Computed values

monoclinic SnWO5 (#6) was studied in HSE06@PBE, where its computed bandgap energy equals 2.33 eV.